Simulation summary

a-In-Ga-O (cation ratio In:Ga = 1:2), O atom (neighbours Ga at 2.02 Å (which has 5 O), In at 2.07 Å (5 O), In at 2.11 Å (5 O), Ga at 2.20 Å (5 O); 2.73 Å from the defect) at an O vacancy (charge 0; the missing O was bonded to 2 In and 2 Ga; nearest metals Ga at 1.5 Å, In at 1.9 Å, In at 2.3 Å, Ga at 2.5 Å and Ga at 3.4 Å) | r²SCAN with half a core hole (remark: such values missed their lab check; a learned potential made the glass) | O K-edge absorption onset shift relative to the same atom without the defect -0.23 eV | centre-of-gravity shift of the O K-edge absorption spectrum with respect to the same atom in the defect-free cell -0.20 eV
amorphous Ga-Zn oxide (Ga:Zn = 2:1), O atom (neighbours Ga at 1.91 Å (which has 4 O), Ga at 1.97 Å (4 O), Ga at 2.09 Å (5 O), Zn at 2.25 Å (4 O); 2.0 Å from the defect) at an O vacancy (charge +2; the missing O was bonded to 2 Ga and 1 Zn; nearest metals Zn at 1.9 Å, Ga at 1.9 Å, Ga at 3.0 Å, Zn at 3.3 Å and Ga at 3.5 Å) | r²SCAN with a full core hole (remark: such values missed their lab check; a learned potential made the glass) | O K-edge absorption onset shift relative to the same atom without the defect -0.91 eV | centre-of-gravity shift of the O K-edge absorption spectrum with respect to the same atom in the defect-free cell -0.55 eV